rhombohedral LaY$_{4}$Se$_{5}$(11$\bar{2}$0) surface (R$\bar{3}$m), 4.0 Å film by DFT-r2SCAN → calculated bandgap energy 0.00 eV
orthorhombic ordered Cd$_{0.75}$Hg$_{0.25}$S (Pmn2$_{1}$) by DFT-r2SCAN → calculated bandgap energy 1.14 eV